Computed values

LAK on r2SCAN+rVV10 geometries predicts that 2H-WSe2 (P63/mmc) with Re on 3.12% of the W sites (5.0×10²⁰ cm⁻³) (bulk layered crystal, periodic array of neutral dopants, at the undoped r2SCAN+rVV10 lattice, site symmetry mm2, no spin-orbit coupling) (remark: not checked against measurements; another form is close in energy, and other methods may prefer it) has an energy of the conduction-band valley at fractional position 0.25 along the K→H line relative to the conduction-band minimum, undoped host of 0.263 eV, a change on doping of the conduction-band valley energy at 0.25 from K to H relative to EC of -0.013 eV, a depth of the K valence valley below the VBM, undoped host of 0.223 eV and a Δ(E_VBM − E_K) of the valence valley at K on doping of -0.013 eV.

TASK on r2SCAN+rVV10 geometries predicts that 2H-WSe2:V (P63/mmc, 12.5% W-site substitution, [V] = 2.0×10²¹ cm⁻³) (bulk layered crystal, periodic array of neutral dopants, at the undoped r2SCAN+rVV10 lattice, no spin-orbit coupling) (remark: not checked against measurements) has an energy of the conduction-band valley at fractional position 0.25 along the K→H line relative to the conduction-band minimum, undoped host of 0.096 eV, a change on doping of the conduction-band valley energy at 0.25 from K to H relative to EC of -0.057 eV, a depth of the K valence valley below the VBM, undoped host of 0.222 eV and a Δ(E_VBM − E_K) of the valence valley at K on doping of 0.100 eV.

HSE06 on r2SCAN+rVV10 geometries predicts that 2H-WSe2 (P63/mmc) with Br on 6.25% of the Se sites (2.0×10²¹ cm⁻³) (bulk layered crystal, periodic array of neutral dopants, at the undoped r2SCAN+rVV10 lattice, no spin-orbit coupling) (remark: not checked against measurements) has an energy of the conduction-band valley at fractional position 0.25 along the K→H line relative to the conduction-band minimum, undoped host of 0.259 eV, a change on doping of the conduction-band valley energy at 0.25 from K to H relative to EC of 0.324 eV, a depth of the K valence valley below the VBM, undoped host of 0.192 eV and a Δ(E_VBM − E_K) of the valence valley at K on doping of -0.049 eV.